rev-vdW-DF2 gives WNb2S4Se2 (P3m1) a V/N of 20 A^3/atom.